r²SCAN gives ordered W₀.₂Mo₀.₈S₂ [Cm] a hole mass (harmonic mean over directions) of 0.703 m_e.

HSE predicts that Ga substituting for In (6-fold site) in LaPdIn4 [P21/m] (1 in 16) has a density of states within about 0.4 eV of the Fermi level of 0.299 states/eV per atom.

TM gives Ba₃Pd₂Ag₇ [C2/m] a density of states within about 0.4 eV of the Fermi level of 0.464 states/eV per atom.

GGA-PBEsol predicts that the (001) surface of TiRuO4 [P21/c] (9.7 Å film) has a density of states within about 0.2 eV of the Fermi level of 0.389 states/eV per atom.

r²SCAN predicts that a neutral Fe vacancy (next to 6 Fe, 3 Nb and 3 Y) in YNb3Fe8 [P3m1] (36-atom cell, from the pure elements) has a formation energy of 2.03 eV.

r²SCAN+SOC gives the (001) surface plane of Zr₂IrP [P2₁/m] (21.2 Å thick film) a density of states within about 0.2 eV of the Fermi level of 0.603 states/eV per atom.

r²SCAN+rVV10 gives a neutral missing Se atom (site 3 of 4) in ordered W₀.₂₅Mo₀.₇₅Se₂ [Imm2] (24-atom host supercell) a mean outward shift of the defect site's first shell of neighbours of -0.043 Å and a largest shift of a host atom of 0.050 Å.

LAK predicts that Pb₄AsI₅ [C2/m] has a theoretical smallest direct gap of 1.312 eV.

HISS+SOC gives a (101) thin film of HfPt₂ (film thickness ca. 13 Å, Miller indices {301} referred to the underlying tetragonal lattice) a theoretical band gap of 0.00 eV.

HSE gives Pt at the Pd position (next to 6 Au, 2 Cr and 4 Pd) in CrPd₃Au₂ [P2/m] (1 out of 12) a substitution energy of 0.14 eV.

HSE gives the (110) surface of MnP-type PdGe [Pnma] (9.1 Å film) a density of states within about 0.2 eV of the Fermi level of 0.252 states/eV per atom.

rev-vdW-DF2 predicts that neutral antisite Bi on the Sr sublattice in SrBi₂ZrO₆ [R3] (40-atom host supercell) has a net spin moment of the cell of 0.998 μB and a largest spin moment on one atom of 0.346 μB.

r²SCAN gives the (010) surface plane of HfPdSi₂ [Pmc2₁] (20.9 Å thick film) a density of states within about 0.2 eV of the Fermi level of 0.527 states/eV per atom.

GGA-PBEsol predicts that Ta at the Ce position in a sheet of CeH₂P₂O₆ (1 out of 4) has a substitution energy of 0.93 eV.

HSE12 predicts that the (11-20) surface plane of In₅N₄P [R3m] (3.6 Å thick film) (remark: doubtful: it includes the strain energy of another functional's geometry) has a surface energy of 0.79 J/m².

r²SCAN gives a neutral missing Mo atom in Mg₃MoO₆ [R3] (70-atom host supercell) a theoretical widest gap near the Fermi level of 1.041 eV and a theoretical gap between filled and empty levels of 0.891 eV.

r²SCAN predicts that the (110) surface plane of Rb₂VF₂Cl₄ [C2/m] (22.4 Å thick film) has a surface energy of 0.09 J/m².

r²SCAN+rVV10 gives CrZn₄ [I4/m] a magnetic moment of 0.76 μB per atom.

SevenNet-l3i5 (machine-learned potential) predicts that Zr₂Ni₂Li [P4/mbm] has a shear modulus (Hill average) of 29.87 GPa, a Young's modulus (Hill average) of 82.58 GPa, an elastic constant C11 of 132.7 GPa, an elastic constant C12 of 96.91 GPa, an elastic constant C13 of 111.6 GPa and an elastic constant C33 of 167.3 GPa.

SevenNet-0+D3(BJ) (machine-learned potential) gives ordered YSe₀.₂₅S₁.₇₅ [P1] a formation energy of -1.84 eV per atom.

r²SCAN gives TiWMoAl [F-43m] a formation energy of -0.16 eV per atom.

r²SCAN predicts that a neutral missing Ge atom in Cu₂MnGeS₄ [Pmn2₁] (32-atom host supercell) has a mean outward shift of the defect site's first shell of neighbours of 0.047 Å and a largest shift of a host atom of 0.121 Å.

r²SCAN gives Mg₇AgSi₄ [Cm] (far configuration) (remark: doubtful) an interaction energy of the pair (negative for attraction) of 0.051 eV.

BEEF-vdW predicts that Mn at the Ta position in TaPtZn₂ [P4mm] (1 out of 8) has a density of states within about 0.4 eV of the Fermi level of 0.394 states/eV per atom, a spin polarisation near the Fermi level of -1.04 %, a net spin moment of the cell of 2.249 μB and a largest spin moment on one atom of 2.862 μB.

HISS predicts that the (10-10) surface of Mg3RuPd2Sn3 [P-62m] (6.6 Å film) (remark: doubtful: it includes the strain energy of another functional's geometry) has a surface energy of 1.10 J/m².

r²SCAN gives Hg₂Zn₈S₂Te₅Se₃ [C2] an onset of strong absorption (10 per μm) of 2.069 eV, a reflectance at 589 nm of 28.62 %, a refractive index at 589 nm of 3.205, an extinction coefficient at 589 nm of 0.526, a refractive index at 193 nm of 1.967 and an extinction coefficient at 193 nm of 2.086.

r²SCAN gives a neutral missing In atom (11-fold site) in HfCoIn₅ [P4/mmm] (28-atom host supercell) a density of states within about 0.4 eV of the Fermi level of 0.420 states/eV per atom.

HSE gives a neutral missing O atom (next to 2 Al, 1 V and 1 Zn) in ZnVAlO₄ [Imma] (28-atom host supercell) a density of states within about 0.4 eV of the Fermi level of 0.000 states/eV per atom, a net spin moment of the cell of 8 μB and a largest spin moment on one atom of 1.665 μB.

vdW-DF-C09 gives Ni at the In position in AuIn₂ [Fm-3m] (1 out of 16) a density of states within about 0.4 eV of the Fermi level of 0.445 states/eV per atom.

r²SCAN gives the (010) surface plane of ordered W₀.₅Mo₀.₅ [Cmme] (6.7 Å thick film) a mean distance to the nearest neighbour of 2.677 Å, a distance between the film's outermost nuclei of 4.333 Å and a shortest distance between two atoms of 2.672 Å.

HSE gives neutral antisite Mg on the Pt sublattice in MgHfPt₂Bi₂ [Fdd2] (24-atom host supercell, chemical potentials taken from the elemental phases) (remark: doubtful: it includes the strain energy of another functional's geometry) a formation energy of 4.07 eV.

GGA-PBEsol gives Co substituting for Pt in Nb2PtSi2 [C2/m] (1 in 6) a density of states within about 0.4 eV of the Fermi level of 0.439 states/eV per atom.